Calculated properties

Task: estimate the harmonic transition-state theory on rev-vdW-DF2 result for the reaction SiH3CH3* → CH3* + SiH3* on Si-terminated CoSi2(111) precovered with 5.4 CH3 per nm² (in-plane cell area 1.12 nm²) (remark: this method missed its lab check on clean surfaces' barriers; the surface itself rearranges).
Answer: 200 °C forward rate constant, log10(k/s⁻¹) -7.7, 300 °C forward rate constant, log10(k/s⁻¹) -4.5, 400 °C forward rate constant, log10(k/s⁻¹) -2.1 and base-10 logarithm of the reaction probability per incident gas molecule at 300 °C, if not blocked by the layer -16.7

Task: estimate the r²SCAN result for an O atom (bonded to 1 In and 2 Ga; to 1 In, 2 Ga and 1 Zn without the defect; 2.93 Å from the defect) at an O vacancy with one H 4.2 Å away (charge -1; as H on metal; the missing O was bonded to 1 Ga and 3 Zn; the metals nearest to the vacant site are Zn at 1.4 Å, Zn at 1.4 Å, Zn at 1.6 Å, Zn at 3.4 Å and Zn at 3.4 Å) in a-In–Ga–Zn–O with cation ratio In:Ga:Zn = 1:3:6 (remark: not checked against measurements; a learned potential made the glass; metals trap two of the electrons, and in HSE06 such forms are almost never as stable as charge +1; without the cell's charged background, about 0.2 eV higher per unit of positive charge; with the core hole its sign may differ).
Answer: initial-state chemical shift of the O 1s binding energy from its mean in the defect-free film -0.29 eV and change in the atom's initial-state O 1s binding energy on introducing the defect -0.22 eV

Q: What does rev-vdW-DF2 give for the reaction CH3* → CH2* + H* on Ru(10-15) precovered with 7.4 CH3 per nm² (1.35 nm² cell) (remark: this method missed its lab check on clean surfaces' barriers)?
A: The transition-state energy relative to the adsorbed reactant is 0.40 eV, the activation barrier for the back reaction starting from separately adsorbed products is 0.64 eV and the transition-state energy relative to that on the clean surface, both referenced to the gas phase is 0.76 eV.

Task: estimate the RPBE on rescaled r²SCAN geometries result for a freestanding NW (wire axis ∥ [110], D = 0.46 nm) of PtAl2 intermetallic (space group Fm-3m, cubic) (4 atoms per unit cell, composition Al3Pt).
Answer: density of states at the Fermi level 0.924 states/(eV atom)

Task: estimate the r²SCAN result for a Ga atom (bonded to 4 O; to 5 O without the defect; 2.88 Å from the defect) at an O vacancy (charge 0; the missing O was bonded to 3 Ga; nearest metals Ga at 1.3 Å, Ga at 1.8 Å, Ga at 2.9 Å, Zn at 3.4 Å and Ga at 3.5 Å) in amorphous Ga-Zn oxide (Ga:Zn = 2:1) (remark: such values missed their lab check; a learned potential made the glass; includes a lasting rearrangement of the glass).
Answer: ⁷¹Ga C_Q 16.5 MHz and η (EFG) 0.56

Task: estimate the r²SCAN+rVV10 result for a C atom (bonded to 3 H and N; one of 6 alike) of intact adsorbed HfCp(NMe2)3 on bare (010) surface of NiSi (space group Pnma, b < a and b < c) (surface coverage 0.44 nm⁻²) (remark: the thin slab distorts; the surface is metastable, as it has a lower form).
Answer: carbon–hydrogen bond length 1.10 angstrom, carbon–nitrogen bond length 1.45 angstrom and perpendicular height above the outermost heavy atom of the adsorbate-free substrate 3.2 angstrom

Task: estimate the transition-state theory on PBEsol result for a single In adatom on Pd(111) (remark: the same calculation in r2SCAN+rVV10 missed its lab check on barriers).
Answer: single-path hopping rate in the most favorable direction at 25 °C 2.6e+10 s⁻¹ and single-path hopping rate in the most favorable direction at 100 °C 5.8e+10 s⁻¹

Task: estimate the B2GP-PLYP-D3(BJ)//ωB97X-D3(BJ) result for the gas-phase dissociation Pt(CO)2(py) → Pt(CO)2 + pyridine (py: pyridine) (remark: not checked against measurements).
Answer: 0 K bond dissociation energy 0.72 eV

Task: estimate the PBE0-D3(BJ)/SMD//B3LYP-D4 with 12 explicit outer waters result for the aqueous half-reaction [WO2F2(OH)2]²⁻ + H⁺ + e⁻ ⇌ [WOF2(OH)3]²⁻ (remark: the method's mean absolute error on like measurements is 0.19 V; a structure keeps a stray imaginary mode).
Answer: standard electrode potential vs SHE -0.44 V

Q: What does LDA give for vacancy-compensated Y-doped Pca2₁ ZrO2, Y on 12.5% of cation sites and vacancies on 3.12% of O sites (epitaxially strained to the (001) plane of the polar phase at -2% biaxial strain, in its own lowest-energy orientation, single Zr28Y4O62 SQS) (remark: not checked against measurements)?
A: The shortest lattice parameter of the pseudocubic cell is 4.955 angstrom, the intermediate pseudocubic lattice parameter is 5.115 angstrom and the longest pseudocubic axis is 5.264 angstrom.

Q: What does r²SCAN-D4//ωB97X-D3(BJ) give for the gas-phase oxidative addition IrCp + CH3CH2I → Ir(C2H5)CpI (remark: the same calculation in ωB97M-V missed its lab check on transition metals' reaction enthalpies; strong spin-orbit coupling is left out)?
A: The enthalpy change from reactants to products at 298 K is -386.5 kJ mol⁻¹.

Q: What does r²SCAN+rVV10 give for the reaction O-Zr(NEtMe)3* + H2O + H2O → O-Zr(NEtMe)2(OH)* + HNEtMe + H2O (co-reactant's ligand exchange; following O-H* + Zr(NEtMe)4 → O-Zr(NEtMe)3* + HNEtMe; the grafted Zr is bonded to one O and one OH of the surface) on α-cristobalite SiO2(101) surface with 4.9 single silanol groups/nm² (in-plane supercell area of 1.63 nm²) (remark: not checked against measurements; other bonds change too)?
A: The energy of reaction ΔE_r (reactants and products both separated) is -1.59 eV, the ΔE (separated reactants → adsorbed products, before desorption) is -2.12 eV and the E_des, both gas-phase products is 0.53 eV.

Q: What does LDA give for zinc blende GaN co-doped with 8.33% Li and 16.7% Ti on the cation sites (no applied stress, one SQS realization with cell contents Ga36Ti8Li4N48) (remark: not checked against measurements)?
A: The relative energy with respect to the wurtzite phase is 55.1 meV per formula unit.

Q: What does ωB97X-D3(BJ) give for gaseous MnCp(CO)2(N2)⁺ (doublet, cation of: dicarbonyl(cyclopentadienyl)(dinitrogen)manganese)?
A: The vibrational zero-point energy is 3.029 eV.

Q: What does r²SCAN on HSE06 geometries give for the carbon-magnesium pair (CO–MgAl) in corundum (Al2O3) (charge -1, spin 1, about C1 symmetry, nucleus: O with 3 Al at 1.81 to 1.99 Å and 1 Mg at 2.08 Å, 2.65 Å from the atom with the most spin) (remark: in a test radical the isotropic part was over 25% off the all-electron value)?
A: The ¹⁷O isotropic hyperfine coupling constant is -17.5 MHz and the ¹⁷O dipolar hyperfine coupling T (A∥ = a_iso + 2T) is -5.13 MHz.

Q: What does PBEsol on HSE06 geometries give for a C vacancy (charge +1; spin moment 1 μB; 2.2 Å into the 4H-SiC from the interface; nearest its centre are O at 0.3 Å, Si at 1.9 Å and Si at 1.9 Å) in a stack of SiO2 on 4H-SiC(11-20) (remark: atoms' shifts narrowly missed their lab check; one small model of the interface; atoms move off their sites)?
A: The initial-state shift in the 1s binding energy of one carbon atom caused by the defect centered 3.2 Å away is 0.45 eV.